DFT results

compound	space group	functional	remark	total energy with respect to the Pm configuration with 46% unlike-atom pairs [meV atom⁻¹]
ZnAl2SnN4	Cm	WC	doubtful: it includes the strain energy of another functional's geometry	-24.73